Computed values

[r²SCAN+rVV10] isolated Cu adatom on Al(111) with 25% Si in the top layer (remark: the adatom is metastable, as it's lower once it enters or rearranges the surface; it's partly embedded in the top layer; the added element's arrangement is assumed): ΔE for adatom–surface atom exchange = -0.648 eV